Computed values

Zn3TeSe2 in I212121, #24 by DFT-HSE06 -> strong-absorption onset (α = 10 μm⁻¹) 3.114 eV, reflectance R at λ = 589 nm 28.16 %, real refractive index (589 nm) 3.256, extinction coefficient κ (λ = 589 nm) 0.122, real refractive index (193 nm) 1.780, extinction coefficient κ (λ = 193 nm) 2.512